Formula  Case  Method  Remark  O 1s XPS binding energy shift (initial-state approximation) referenced to the mean of all O sites in the defect-free film [eV]  O 1s BE shift (initial state only, same atom, defective minus pristine) [eV]
low-density amorphous structure of InGaZnO4 at 5.53 grams per cubic centimetre  O atom (bonded to 1 In and 3 Zn; 3.17 Å from the defect) at an O vacancy holding one H (charge +1; as H on metal; the missing O was bonded to 1 Ga and 2 Zn; nearest metals Ga at 1.7 Å, Zn at 1.8 Å, Zn at 2.4 Å, Zn at 3.3 Å and Zn at 3.4 Å)  r²SCAN  not checked against measurements; a learned potential made the glass; without the cell's charged background, about 0.2 eV higher per unit of positive charge; with the core hole its sign may differ  0.69  -0.08